Calculated properties

According to DFT-r2SCAN, CeAl2Ge2 [P-3m1] has a formation energy per atom of -0.5 eV atom⁻¹.
According to r²SCANh, NaZnAs [P4/nmm] has a formation energy per atom of -0.6 eV atom⁻¹.
According to DFT-r2SCAN, CaPt2Al2 [P4/nmm] has a formation energy per atom of -1.1 eV atom⁻¹.
According to r²SCAN+rVV10, Ca4CoO6 [R-3c] has a formation energy per atom of -2.7 eV atom⁻¹.
At the DFT-r2SCAN level, SrPd2In5 [Immm] shows a formation energy per atom of -0.6 eV atom⁻¹.
At the r²SCANh level, PbTeSe3 [Pnma] shows a formation energy per atom of -0.2 eV atom⁻¹.
According to DFT-r2SCAN, ScZr3N4 [Pm-3m] has a formation energy per atom of -2.0 eV atom⁻¹.
According to DFT-r2SCAN, Pb2Mg(BO3)2 [C2/c] has a formation energy per atom of -2.2 eV atom⁻¹.
At the r²SCAN+U level, Mn3O2(BO3) [Pbam] shows a formation energy per atom of -2.2 eV atom⁻¹.
At the DFT-HSE06 level, InAsO3 [Pnma] shows a formation energy per atom of -1.4 eV atom⁻¹.
At the DFT-r2SCAN level, Sc3SiS2 [Cmcm] shows a formation energy per atom of -1.7 eV atom⁻¹.
At the r²SCAN+U level, Fe2Mo3O8 [P63mc] shows a formation energy per atom of -1.8 eV atom⁻¹.
At the DFT-HSE06 level, KDP-type NH6AsO4 shows a formation energy per atom of -0.9 eV atom⁻¹. Experimentally, it has a formation enthalpy of -1052 kJ/mol, or -0.9086 eV/atom (298 K).
According to r²SCAN+U, AgVTeO6 [P-31c] has a formation energy per atom of -1.4 eV atom⁻¹.
According to r²SCANh, AlTi15O32 [P-4m2] has a formation energy per atom of -3.3 eV atom⁻¹.
According to r²SCAN+U, La16Ni7FeIr8O48 [P-1] has a formation energy per atom of -2.5 eV atom⁻¹.
According to DFT-r2SCAN, SmPdAl [Pnma] has a formation energy per atom of -0.9 eV atom⁻¹.
According to DFT-HSE06, Pt2In2O7 [Fd-3m] has a formation energy per atom of -1.1 eV atom⁻¹.
According to r²SCAN+rVV10, Y2PI2 [R-3m] has a formation energy per atom of -1.8 eV atom⁻¹.
At the DFT-r2SCAN level, SnC6P2H18Cl4 [P21/c] shows a formation energy per atom of -0.4 eV atom⁻¹.
At the r²SCAN+rVV10 level, LaAg5Cd7 [Imm2] shows a formation energy per atom of -0.2 eV atom⁻¹.
At the DFT-r2SCAN level, Mo20B11P [P422] (non-spin-polarized) shows a formation energy per atom of -0.4 eV atom⁻¹.
At the DFT-r2SCAN level, ordered Cd0.2Zn0.8S [P3m1] shows a formation energy per atom of -0.9 eV atom⁻¹.
At the DFT-r2SCAN level, HfTaNb [P4/nmm] shows a formation energy per atom of 0.1 eV atom⁻¹.
At the r²SCAN+rVV10 level, Cs4Ga2Se5 [P-1] shows a formation energy per atom of -1.3 eV atom⁻¹.
According to DFT-r2SCAN, NiPdO2 [R-3m] has a formation energy per atom of -0.9 eV atom⁻¹.
At the DFT-r2SCAN level, Pd5Ag2Sb [I4/mmm] shows a formation energy per atom of -0.2 eV atom⁻¹.
At the r²SCAN+rVV10 level, NbP [I41md] shows a formation energy per atom of -1.1 eV atom⁻¹.
At the DFT-HSE06 level, Fe2SiO4 olivine shows a formation energy per atom of -2.2 eV atom⁻¹. In experiments on it, the formation enthalpy is -1479.4 kJ/mol (298.15 K).
At the r²SCAN+rVV10 level, Y2NICl2 [C2/m] shows a formation energy per atom of -2.2 eV atom⁻¹.
At the r²SCAN+rVV10 level, VSe5 [P-1] shows a formation energy per atom of -0.3 eV atom⁻¹.
According to DFT-HSE06, Nd2MnGaO6 [P21/c] has a formation energy per atom of -2.8 eV atom⁻¹.